Task: estimate the r2SCAN+SOC result for Zr_Mo in tetragonal TaMoN (P4/nmm) (1-in-8 replacement).
Answer: energy of substitution 0.74 eV

Q: What does mBEEF give for As_Te (site 2 of 2) in monoclinic Cd7S2Se3Te2 (Cm) (1-in-6 replacement) (remark: doubtful: it includes the strain energy of another functional's geometry)?
A: The energy of substitution is 1.42 eV.

Task: estimate the r²SCAN result for N_O (site 1 of 2) in orthorhombic Ba2SrO3 (Fddd) (1-in-12 replacement).
Answer: energy of substitution 5.24 eV

Q: What does SevenNet-l3i5 (machine-learned potential) give for F_O (site 1 of 3) in monoclinic RuO2 (ruthenium dioxide) (C2/m) (1-in-24 replacement)?
A: The energy of substitution is -0.55 eV.

Task: estimate the optPBE-vdW result for Pt_Co (next to 7 Co, 6 Ge and 1 Ni) in trigonal Co5Ni2Ge4 (P3m1) (1-in-15 replacement) (remark: doubtful: it includes the strain energy of another functional's geometry).
Answer: energy of substitution -0.02 eV

Task: estimate the MACE-MPA-0 (machine-learned potential) result for Eu_Sr in tetragonal Sr2RhPt3Si4 (P-4m2) (1-in-8 replacement).
Answer: energy of substitution -0.38 eV

Q: What does mBEEF give for Te_P in triclinic MgP2H10O10 (P-1) (1-in-4 replacement) (remark: doubtful: it includes the strain energy of another functional's geometry)?
A: The energy of substitution is 5.64 eV.

Task: estimate the GGA-PBEsol result for Al_Ge (5-fold site) in orthorhombic LaCuNiGe2 (Cmme) (1-in-12 replacement).
Answer: energy of substitution 0.79 eV

Q: What does r²SCAN give for S_As (6-fold site) in orthorhombic SrCaZnAs2 (Cmc21) (1-in-12 replacement) (remark: doubtful)?
A: The energy of substitution is -0.23 eV.

Task: estimate the r²SCAN result for Hg_In in monoclinic PdAu3In (C2/c) (1-in-6 replacement).
Answer: energy of substitution 0.87 eV

Q: What does BEEF-vdW give for Co_Mn (site 2 of 2) in rhombohedral CaMn2SnO6 (R3) (1-in-8 replacement) (remark: doubtful: it includes the strain energy of another functional's geometry)?
A: The energy of substitution is 1.87 eV.

Q: What does GGA-PBEsol give for Ga_In in thortveitite-type indium disilicate (1-in-8 replacement)?
A: The energy of substitution is -0.23 eV.

Q: What does OFR2 give for C substituting for As (3-fold site) in As2Se3 (C2/m) (1 in 12) (remark: doubtful: it includes the strain energy of another functional's geometry)?
A: The energy of substitution is 3.13 eV.

Task: estimate the HSE result for In_Hg (site 1 of 3) in monoclinic ordered Cd0.5Hg0.5Te (Pm) (1-in-6 replacement) (remark: doubtful).
Answer: energy of substitution 0.36 eV

Q: What does HSE give for Hg_Cd in hexagonal cadmium telluride (1-in-18 replacement)?
A: The energy of substitution is 0.66 eV.

Q: What does MACE-MPA-0 (machine-learned potential) give for P substituting for O in ZnAl2O4 spinel (Fd-3m) (1 in 16)?
A: The energy of substitution is 7.66 eV.

Task: estimate the vdW-DF-cx result for N_O (6-fold site) in antiferrodistortive strontium titanate (1-in-24 replacement) (remark: doubtful: it includes the strain energy of another functional's geometry).
Answer: energy of substitution 5.01 eV

Task: estimate the r²SCAN result for Nb_Ti (site 1 of 5) in trigonal TiAl (titanium aluminide) (P3m1) (1-in-20 replacement).
Answer: energy of substitution 0.25 eV

Task: estimate the rVV10 result for Te_S (site 1 of 2) in 4Hb-tantalum disulfide (P63/mmc) (1-in-24 replacement).
Answer: energy of substitution 1.47 eV

Q: What does GGA-PBEsol give for C_O (site 1 of 2) in Rh2O3(II)-type ferric oxide (1-in-24 replacement) (remark: doubtful)?
A: The energy of substitution is 4.17 eV.

Q: What does PET-OMat-S (machine-learned potential) give for Zn substituting for Si in YSi2 (P6/mmm) (1 in 16)?
A: The energy of substitution is -0.64 eV.

Task: estimate the r²SCAN result for Sb substituting for Te (next to 3 Ba, 2 Ca and 1 Sr) in Ba2SrCaTe4 (P2/m) (1 in 16).
Answer: energy of substitution 2.58 eV

Q: What does MACE-MPA-0 (machine-learned potential) give for Pt_In in monoclinic indium niobate (1-in-8 replacement)?
A: The energy of substitution is 3.90 eV.

Task: estimate the GGA-PBEsol result for In substituting for V (10-fold site) in SrV3O7 (Pmmn) (1 in 12).
Answer: energy of substitution 3.11 eV